First-principles data

PBEsol ΔSCF on r2SCAN+rVV10 geometries predicts that a surface N atom (bonded to 2 H and Si, and to Al of the adsorbate; donating an H bond to N; 0.1 Å below the adsorbate-free surface's top heavy atom) beside intact adsorbed AlEt3 on (NH<sub>2</sub> + H)/Si(100)-(2×1) (one pair per dimer, all NH<sub>2</sub> on one side of the row) (coverage 0.85 per nm²) (remark: its lab check passed, but had no case like this) has a N 1s binding energy (referenced to the vacuum level of the adsorbate-free surface, calibrated to one measured line) of 403.09 eV.
LAK with a full core hole on r2SCAN geometries gives an O atom (neighbours Ga at 1.98 Å (which has 5 O), In at 2.07 Å (4 O), In at 2.08 Å (5 O); 3.18 Å from the defect) at an O vacancy (charge +2; the missing O was bonded to 2 In, 1 Ga and 1 Zn; nearest metals In at 2.3 Å, Zn at 2.5 Å, In at 3.0 Å, Ga at 3.3 Å and Ga at 3.4 Å) in amorphous InGaZnO<sub>4</sub> quenched at 270 K/ps (1 eV broadening, energy scale calibrated to ZnO's measured peak) (remark: such values missed their lab check; a learned potential made the glass; includes a lasting rearrangement of the glass) a leading-edge position of the O K-edge XAS at σ<sub>abs</sub> = 0.25 Mb of 531.21 eV, a spectral centroid E<sub>c</sub> of the oxygen K-edge absorption in the range 528 to 548 eV of 538.46 eV, an O K-edge XAS peak position (1st of 2 peaks) of 532.6 eV and an O K-edge XAS peak position (peak 2 of 2) of 539.7 eV.